Task: estimate the optB88-vdW result for Sc5CN4(110) surface (space group I4/m, #87) (10.1-Å-thick slab).
Answer: workfunction 3.92 eV

Q: What does r2SCAN give for La3In2Ga(10-10) surface (space group P-3m1, #164) (14.1-Å-thick slab)?
A: The workfunction is 3.03 eV.

Q: What does HISS give for ZrCuGa(11-20) surface (space group P-6m2, #187) (8.3-Å-thick slab) (remark: doubtful: the cells may differ in a second way, such as a distortion that only some of them made, so their differences needn't come from the stated change)?
A: The workfunction is 4.39 eV.

Task: estimate the r²SCAN+rVV10 result for MoCu(110) surface (space group P4/mmm, #123) (9.1-Å-thick slab).
Answer: workfunction 4.37 eV

Q: What does HSE06 give for SrPt3Si2(10-10) surface (space group P63/mmc, #194) (3.6-Å-thick slab)?
A: The workfunction is 4.18 eV.

Q: What does LDA give for TiSiSb(100) surface (space group P4/nmm, #129) (10.8-Å-thick slab)?
A: The workfunction is 4.53 eV.

Task: estimate the PBEsol result for Cu3In(100) surface (space group I4/mmm, #139) (9.5-Å-thick slab).
Answer: workfunction 4.45 eV

Task: estimate the HISS result for the (101) surface of Cr3B2 (space group P4/mbm) (8.9 Å film).
Answer: workfunction 4.22 eV

Task: estimate the r2SCAN result for a (10-10) slab of HfNbCSn (thickness ~8 Å, Pb replacing the outermost Sn atoms).
Answer: workfunction 3.75 eV

Task: estimate the HISS result for YIr4Ga6(001) surface (space group I-42m, #121) (9.2-Å-thick slab).
Answer: workfunction 4.62 eV

Task: estimate the r2SCAN result for Mg3ZrPt2(110) surface (space group Pmc21, #26) (7.4-Å-thick slab).
Answer: workfunction 3.69 eV

Q: What does r2SCAN give for a (100) slab of CaCuP2 (~10 Å thick, indexed on the ordered crystal's axes, outermost Ca replaced by Y)?
A: The workfunction is 4.36 eV.